With ωB97M-V//ωB97X-D3(BJ), we obtain for gaseous IrS3⁺ (rearranged, cation of: iridium trisulfide) (remark: spin-contaminated; lacks the spin-orbit correction) a spin degeneracy of the electronic ground state of 1.
With ωB97M-V//ωB97X-D3(BJ), we obtain for gaseous RuMeCl3⁺ (cation of: trichloro(methyl)ruthenium) a spin degeneracy of the electronic ground state of 2.
With ωB97M-V//PBE0-D3(BJ), we obtain for gaseous [MoBr4]2 (remark: a ground state's spin is unsure) a ground-spin-state multiplicity of 5.
Calculations on gaseous ZrF with ωB97M-V//PBE0-D3(BJ) (remark: a ground state's spin is unsure) yield a ground-spin-state multiplicity of 2.
Calculations on gaseous CoCl2(NH3) with ωB97M-V//PBE0-D3(BJ) yield a ground-spin-state multiplicity of 4.
With ωB97M-V//ωB97X-D3(BJ), we obtain for gaseous MoCp2Cl2⁻ (in loosely held pieces, anion of: dichlorobis(cyclopentadienyl)molybdenum) a spin degeneracy of the electronic ground state of 2.
With ωB97M-V//PBE0-D3(BJ), we obtain for gaseous [Ag(NMe2)]2 a ground-spin-state multiplicity of 1.
Calculations on gaseous MnO2⁻ (anion of: manganese dioxide) with ωB97M-V//ωB97X-D3(BJ) yield a spin degeneracy of the electronic ground state of 5.